## HfZr3C2N2 [Pmm2], Mo substituting for Zr (site 3 of 3), 1 in 12
DFT-PBEsol results
N(E) within ~0.4 eV of EF: 0.269 states/eV per atom

## Cu2In2Sb (copper indium antimonide) [No. 12], platinum incorporated on the copper sublattice (Pt_Cu), 1 out of 12
DFT-r2SCAN results
N(E) within ~0.4 eV of EF: 0.380 states/eV per atom

## Sc6ZrSe8 [I4/mmm]
AM05 results
N(E) within ~0.4 eV of EF: 0.580 states/eV per atom

## Sn6GeSi3 [No. 160], neutral vacancy on the silicon sublattice (V_Si) (next to 3 Si and 1 Sn), 30-site supercell
TPSS results
N(E) within ~0.4 eV of EF: 0.254 states/eV per atom

## V10Ge7 (vanadium germanide) [No. 162], neutral interstitial germanium (Ge_i), 34-site supercell
DFT-HSE06 results
N(E) within ~0.4 eV of EF: 0.473 states/eV per atom

## Ta4CdRh11 intermetallic [No. 123], middle pair
WC results
N(E) within ~0.4 eV of EF: 0.606 states/eV per atom

## Nb4Mo3Ru7 intermetallic [No. 10], tantalum incorporated on the molybdenum sublattice (Ta_Mo) (8-fold site), 1 out of 6
DFT-r2SCAN results
N(E) within ~0.4 eV of EF: 0.615 states/eV per atom

## Pt2SSe2Te [Cm]
mBEEF results
N(E) within ~0.4 eV of EF: 0.180 states/eV per atom

## La2Sn5 intermetallic [No. 10], neutral interstitial nitrogen (N_i), 28-site supercell
DFT-r2SCAN results
N(E) within ~0.4 eV of EF: 0.474 states/eV per atom

## V5Rh4Pd [P4/mmm]
LAK results
N(E) within ~0.4 eV of EF: 0.983 states/eV per atom

## Sn5Ge9 (tin germanide) [No. 44], silicon incorporated on the germanium sublattice (Si_Ge) (site 7 of 9), 1 out of 18
DFT-PBEsol results
N(E) within ~0.4 eV of EF: 0.100 states/eV per atom

## Sn3ZrS5Te3 [No. 156], iodine incorporated on the sulfur sublattice (I_S) (site 1 of 5), 1 out of 15
rVV10 results
N(E) within ~0.4 eV of EF: 0.374 states/eV per atom

## Zr4InN2 (zirconium indium nitride) [No. 63], neutral vacancy on the nitrogen sublattice (V_N), 28-site supercell
DFT-r2SCAN results
N(E) within ~0.4 eV of EF: 0.445 states/eV per atom

## CrTi2ZrN4 (chromium titanium zirconium nitride) [No. 160], carbon incorporated on the nitrogen sublattice (C_N) (next to 3 Cr and 3 Ti), 1 out of 16
DFT-PBEsol results
N(E) within ~0.4 eV of EF: 0.392 states/eV per atom
spin polarisation of the electronic states near the Fermi level: 3.64 %
net spin magnetic moment per cell: 8.247 Bohr magnetons
maximum local spin moment: 2.007 Bohr magnetons

## CaMn4Al8 [I4/mmm]
DFT-r2SCAN results
remark: not the ground state; doubtful
N(E) within ~0.4 eV of EF: 0.658 states/eV per atom

## Gd4Sb3 (gadolinium antimonide) [No. 220]
DFT-HSE06 results
N(E) within ~0.4 eV of EF: 0.286 states/eV per atom
spin polarisation of the electronic states near the Fermi level: 64.73 %
maximum local spin moment: 7.461 Bohr magnetons

## Ca6PdSb2 [P-62m], Sn substituting for Sb, 16.7% Sn
rMS-RPBEl results
N(E) within ~0.4 eV of EF: 0.607 states/eV per atom

## Ge4Si9C [No. 8]
DFT-r2SCAN results
N(E) within ~0.4 eV of EF: 0.059 states/eV per atom

## ZrNi3Zn2 [P-3m1]
WC results
N(E) within ~0.4 eV of EF: 0.642 states/eV per atom

## Sr2Pd3AgBi4 intermetallic [No. 115]
DFT-HSE06 results
N(E) within ~0.4 eV of EF: 0.378 states/eV per atom

## Pd3NiGa4 intermetallic [No. 146]
DFT-HSE06 results
N(E) within ~0.4 eV of EF: 0.242 states/eV per atom

## CrMoB (chromium molybdenum boride) [No. 125]
DFT-r2SCAN results
N(E) within ~0.4 eV of EF: 0.708 states/eV per atom

## Co2AuS4 [I41/amd], neutral S vacancy, 28-atom cell
DFT-HSE06 results
N(E) within ~0.4 eV of EF: 0.225 states/eV per atom

## Tl6Cd2BiSb (thallium cadmium bismuth antimonide) [No. 6]
rMS-RPBEl results
N(E) within ~0.4 eV of EF: 0.466 states/eV per atom

## Sr2Ti2Bi2OF2 [Fmmm], Sb substituting for Bi, 1 in 8
DFT-PBEsol results
remark: doubtful: it relaxed to a cell whose proportions differ from the given one's by over 8%
N(E) within ~0.4 eV of EF: 0.341 states/eV per atom

## Sr2Rh4Sn3Sb [P-4m2]
SCAN+rVV10 results
N(E) within ~0.4 eV of EF: 0.534 states/eV per atom

## CoTeS2 [No. 166], phosphorus incorporated on the sulfur sublattice (P_S), 25% P substitution
DFT-HSE06 results
N(E) within ~0.4 eV of EF: 0.299 states/eV per atom

## AgRb2Br3Cl [No. 38], selenium incorporated on the chlorine sublattice (Se_Cl), 12.5% Se substitution
DFT-r2SCAN results
N(E) within ~0.4 eV of EF: 0.287 states/eV per atom

## V7Co intermetallic [No. 229], molybdenum incorporated on the vanadium sublattice (Mo_V) (next to 8 V), 1 out of 28
r2SCAN+rVV10 results
N(E) within ~0.4 eV of EF: 1.172 states/eV per atom

## IrCs2ClBr5 [No. 107], neutral chlorine on the bromine site (Cl_Br) (site 2 of 2), 36-site supercell
DFT-HSE06 results
remark: doubtful: the cells may be in different spin or electronic states, so their differences needn't come from the stated change
N(E) within ~0.4 eV of EF: 0.025 states/eV per atom

## L12 Ru3Nb, chromium incorporated on the niobium sublattice (Cr_Nb), 1 out of 8
DFT-r2SCAN results
N(E) within ~0.4 eV of EF: 1.020 states/eV per atom

## La2Pt3NiAl4 [P-4m2], neutral Pt vacancy (5-fold site), 30-atom cell
HSE12s results
N(E) within ~0.4 eV of EF: 0.590 states/eV per atom